DFT results

Calculations on an O atom (bonded to 4 In; 3.19 Å from the defect) at an O vacancy (charge +2; the missing O was bonded to 4 In; nearest metals In at 2.1 Å, In at 2.2 Å, In at 2.5 Å, In at 2.7 Å and Ga at 3.7 Å) in a-In-Ga-O (cation ratio In:Ga = 1:1) with DFT-r2SCAN (remark: not checked against measurements; a learned potential made the glass; without the cell's charged background, about 0.2 eV higher per unit of positive charge; with the core hole its sign may differ) yield a ΔEB(O 1s, initial state) with respect to the pristine-film O average of 0.26 eV and an O 1s BE shift (initial state only, same atom, defective minus pristine) of 0.09 eV.
Calculations on Cu(hfac)(vtms) adsorbed on Al-terminated θ-CuAl2(001) (hfac: hexafluoroacetylacetonate, vtms: vinyltrimethylsilane, SiC5H12) with detailed balance with unit sticking on RPBE//rev-vdW-DF2 (remark: the same calculation in rev-vdW-DF2 missed its lab check on binding energies) yield a log10 of the desorption rate constant in s⁻¹ at 200 °C of 6.6, a log10 of the desorption rate constant in s⁻¹ at 300 °C of 8.8 and a log10 of the desorption rate constant in s⁻¹ at 400 °C of 10.3.
Calculations on the A step (close-packed, with a square microfacet) on the (111) surface of Al (Fm-3m) (unreconstructed, one layer high, from the vicinal (557) surface with terraces 13.9 Å wide) with RPBE on rescaled PBEsol geometries (remark: the same calculation in r2SCAN+rVV10 missed its lab check) yield a step formation energy E_step per unit cell along the step of 210 meV and a ledge energy per unit length of 73.1 meV/Å.
With HSE06 on r2SCAN geometries, we obtain for an O atom (bonded to 4 In; 3.21 Å from the defect) at an O vacancy (charge +2; the missing O was bonded to 2 In and 1 Zn; nearest metals Zn at 2.0 Å, In at 2.4 Å, In at 2.5 Å, In at 3.4 Å and In at 3.5 Å) in amorphous In-Ga-Zn-O (In:Ga:Zn = 5:1:3) (remark: such values missed their lab check; a learned potential made the glass) a ¹⁷O C_Q of -2.85 MHz.